Simulation summary

Calculations on an O atom (bonded to 3 Zn at 1.86 to 1.96 Å) in a-InGaZnO (In:Ga:Zn = 3:1:2) (no defects, quench #7) with r²SCAN (remark: such values missed their lab check; a learned potential made the glass) yield a ¹⁷O QCC (C_Q) of 4.68 MHz and a quadrupolar asymmetry of 0.67.

With r²SCAN, we obtain for an O atom (bonded to 2 In and 2 Ga; 2.82 Å from the defect) at an O vacancy holding one H (charge +1; as H on metal; the missing O was bonded to 3 In; nearest metals In at 2.0 Å, In at 2.2 Å, In at 2.5 Å, Ga at 3.4 Å and In at 3.4 Å) in amorphous In-Ga-O with In:Ga = 1:1 (remark: such values missed their lab check; a learned potential made the glass) a ¹⁷O QCC (C_Q) of 2.63 MHz and a quadrupolar asymmetry of 0.59.

With r²SCAN, we obtain for an O atom (bonded to 3 In at 2.07 to 2.22 Å) in a-InGaZnO4 at a low density of 5.53 g/cm³ (no defects, quench #4) (remark: such values missed their lab check; a learned potential made the glass) a ¹⁷O QCC (C_Q) of 3.65 MHz and a quadrupolar asymmetry of 0.74.

Calculations on an O atom (bonded to 1 In and 2 Ga; 2.63 Å from the defect) at an O vacancy (charge 0; the missing O was bonded to 1 In and 2 Ga; nearest metals Ga at 1.5 Å, In at 1.9 Å, Ga at 2.4 Å, Ga at 2.7 Å and Ga at 3.5 Å) in amorphous In-Ga-O with In:Ga = 3:1 with r²SCAN (remark: such values missed their lab check; a learned potential made the glass) yield a ¹⁷O QCC (C_Q) of 5.09 MHz and a quadrupolar asymmetry of 0.38.

Calculations on an O atom (bonded to 2 In and 2 Zn at 1.96 to 2.29 Å) in a-InGaZnO (In:Ga:Zn = 1:1:2) (no defects, quench #5) with r2SCAN with semicore states (remark: such values missed their lab check; a learned potential made the glass) yield a ¹⁷O QCC (C_Q) of 1.34 MHz.

Calculations on an O atom (bonded to 1 Ga and 3 Zn; 3.77 Å from the defect) at interstitial H (charge -1; as a hydroxyl; nearest metals In at 2.6 Å, In at 2.7 Å, In at 2.8 Å, In at 2.8 Å and Zn at 3.1 Å) in a-InGaZnO (In:Ga:Zn = 4:2:3) with r²SCAN (remark: such values missed their lab check; a learned potential made the glass; it may ionize in a larger cell; metals trap two of the electrons, and in HSE06 such forms are almost never as stable as charge +1; includes a lasting rearrangement of the glass) yield a ¹⁷O QCC (C_Q) of 2.90 MHz and a quadrupolar asymmetry of 0.05.

Calculations on an O atom (of a hydroxyl; neighbours Zn at 2.00 Å (which has 4 O), In at 2.28 Å (5 O), In at 2.42 Å (3 O); H at 0.979 Å; 0.98 Å from the defect) at interstitial H (charge -1; as a hydroxyl; nearest metals Zn at 2.5 Å, Zn at 2.6 Å, In at 2.7 Å, In at 2.8 Å and Zn at 2.9 Å) in amorphous In-Ga-Zn oxide (In:Ga:Zn = 1:1:4) with r²SCAN (remark: such values missed their lab check; a learned potential made the glass; it may ionize in a larger cell; metals trap two of the electrons, and in HSE06 such forms are almost never as stable as charge +1) yield a ¹⁷O QCC (C_Q) of -5.63 MHz and a quadrupolar asymmetry of 0.22.

Calculations on an O atom (bonded to 2 In, 1 Ga and 1 Zn; 3.84 Å from the defect) at an O vacancy holding one H (charge -1; as H on metal; the missing O was bonded to 3 Ga; nearest metals Ga at 1.6 Å, Ga at 1.8 Å, Ga at 2.1 Å, Ga at 3.4 Å and Ga at 3.6 Å) in a-InGaZnO (In:Ga:Zn = 1:3:2) with r²SCAN (remark: such values missed their lab check; a learned potential made the glass; metals trap two of the electrons, and in HSE06 such forms are almost never as stable as charge +1) yield a ¹⁷O QCC (C_Q) of -2.50 MHz and a quadrupolar asymmetry of 0.38.

Calculations on an O atom (bonded to 1 In and 2 Ga at 1.83 to 2.27 Å) in amorphous In-Ga-Zn oxide (In:Ga:Zn = 2:1:1) (defect-free, quenched sample 5) with HSE06 on r2SCAN geometries (remark: such values missed their lab check; a learned potential made the glass) yield a ¹⁷O QCC (C_Q) of 4.33 MHz.

With LAK on r2SCAN geometries, we obtain for an O atom (bonded to 1 Ga and 3 Zn; to 1 Ga and 2 Zn without the defect; 2.63 Å from the defect) at interstitial H (charge -1; as H on metal; nearest metals Zn at 1.6 Å, Zn at 1.7 Å, Ga at 2.3 Å, Zn at 2.8 Å and In at 3.1 Å) in a-InGaZnO (In:Ga:Zn = 1:3:6) (remark: such values missed their lab check; a learned potential made the glass; usually not the lowest form at this charge) a ¹⁷O QCC (C_Q) of 4.04 MHz.

With r²SCAN, we obtain for an O atom (bonded to 1 In and 3 Zn; 3.28 Å from the defect) at an O vacancy holding one H (charge -1; as H on metal; the missing O was bonded to 1 In, 1 Ga and 1 Zn; nearest metals In at 2.0 Å, Zn at 2.1 Å, Ga at 2.6 Å, Ga at 3.2 Å and Zn at 3.5 Å) in a-InGaZnO (In:Ga:Zn = 1:2:1) (remark: such values missed their lab check; a learned potential made the glass; metals trap two of the electrons, and in HSE06 such forms are almost never as stable as charge +1; includes a lasting rearrangement of the glass) a ¹⁷O QCC (C_Q) of -1.53 MHz and a quadrupolar asymmetry of 0.11.

With LAK on r2SCAN geometries, we obtain for an O atom (bonded to 2 In and 1 Zn; 2.01 Å from the defect) at an O vacancy (charge +2; the missing O was bonded to 3 In; nearest metals In at 1.9 Å, In at 2.1 Å, In at 2.6 Å, Zn at 2.9 Å and Zn at 3.3 Å) in amorphous In-Zn-O with In:Zn = 1:1 (remark: such values missed their lab check; a learned potential made the glass) a ¹⁷O QCC (C_Q) of 5.92 MHz.

With HSE06 on r2SCAN geometries, we obtain for an O atom (bonded to 2 In and 2 Zn; 3.15 Å from the defect) at an O vacancy (charge 0; the missing O was bonded to 2 In and 2 Zn; nearest metals In at 1.7 Å, Zn at 2.2 Å, In at 2.4 Å, Zn at 2.6 Å and Zn at 3.3 Å) in amorphous In-Zn-O with In:Zn = 2:1 (remark: such values missed their lab check; a learned potential made the glass) a ¹⁷O QCC (C_Q) of -2.07 MHz.

With r²SCAN, we obtain for an O atom (bonded to 2 Ga and 2 Zn; 3.13 Å from the defect) at interstitial H (charge -1; as H on metal; nearest metals Ga at 1.5 Å, Zn at 2.2 Å, Zn at 2.3 Å, Zn at 2.9 Å and Zn at 3.4 Å) in amorphous Ga-Zn-O with Ga:Zn = 1:2 (remark: such values missed their lab check; a learned potential made the glass; usually not the lowest form at this charge) a ¹⁷O QCC (C_Q) of 2.65 MHz and a quadrupolar asymmetry of 0.59.

With LAK on r2SCAN geometries, we obtain for an O atom (bonded to 3 In; 3.28 Å from the defect) at interstitial H (charge +1; as a hydroxyl; nearest metals In at 2.3 Å, In at 2.6 Å, In at 2.7 Å, In at 2.7 Å and Ga at 3.0 Å) in a-InGaZnO (In:Ga:Zn = 2:2:1) (remark: such values missed their lab check; a learned potential made the glass; includes a lasting rearrangement of the glass) a ¹⁷O QCC (C_Q) of -3.37 MHz.

Calculations on an O atom (bonded to 1 In and 3 Ga; 3.50 Å from the defect) at interstitial H (charge +1; as a hydroxyl; nearest metals Ga at 2.5 Å, Ga at 2.6 Å, In at 2.7 Å, Ga at 2.7 Å and In at 2.9 Å) in amorphous In-Ga-O with In:Ga = 1:2 with LAK on r2SCAN geometries (remark: such values missed their lab check; a learned potential made the glass; includes a lasting rearrangement of the glass) yield a ¹⁷O QCC (C_Q) of 2.10 MHz.

Calculations on an O atom (bonded to 3 Ga; 2.62 Å from the defect) at interstitial H (charge +1; as a hydroxyl; nearest metals Ga at 2.5 Å, Ga at 2.6 Å, Ga at 2.9 Å, Ga at 3.0 Å and Ga at 3.3 Å) in amorphous Ga2O3 with r²SCAN (remark: such values missed their lab check; a learned potential made the glass) yield a ¹⁷O QCC (C_Q) of 5.45 MHz and a quadrupolar asymmetry of 0.17.

Calculations on an O atom (bonded to 3 In and 1 Zn; 3.14 Å from the defect) at interstitial H (charge -1; as a hydroxyl; nearest metals In at 2.5 Å, In at 2.6 Å, In at 2.8 Å, In at 2.8 Å and Zn at 3.4 Å) in a-InGaZnO (In:Ga:Zn = 10:1:1) with LAK on r2SCAN geometries (remark: such values missed their lab check; a learned potential made the glass; it may ionize in a larger cell; metals trap two of the electrons, and in HSE06 such forms are almost never as stable as charge +1) yield a ¹⁷O QCC (C_Q) of 2.01 MHz.

Calculations on an O atom (bonded to 2 In and 2 Ga; 2.68 Å from the defect) at an O vacancy holding one H (charge +1; as H on metal; the missing O was bonded to 1 In and 2 Ga; nearest metals Ga at 1.8 Å, In at 2.2 Å, Ga at 2.3 Å, Ga at 3.4 Å and Ga at 3.7 Å) in amorphous In-Ga-O with In:Ga = 1:5 with HSE06 on r2SCAN geometries (remark: such values missed their lab check; a learned potential made the glass) yield a ¹⁷O QCC (C_Q) of -3.36 MHz.